Computed values

compound	symmetry	system	method	IP [eV]
double perovskite CaFeO₆Ti₂	-	(100) surface plane, outermost layer 3 O, subsurface O, from the bulk band edges	HSE06	5.70
smithsonite (ZnCO3)	R-3c	(10-17) surface, ending in half a plane of ZnO2 over CO and ZnO2, from the bulk band edges	r2SCAN	7.30